polar orthorhombic (Pca21) ZrO$_{2}$ with C on 1.56% of the anion sites and compensating vacancies on 1.56% of the O sites (shift-across path via Pbcm (O crosses the cation planes), homogeneous reversal, Zr$_{32}$CO$_{62}$ cell, zero stress) was studied in r2SCAN+rVV10 (remark: this method missed its lab check; real films switch at far lower fields), where its E$_{c}$,int from the path's maximum slope, forward direction equals 15.2 MV/cm and its theoretical intrinsic coercivity from the steepest slope of the polarization-reversal path, backward equals 15.2 MV/cm.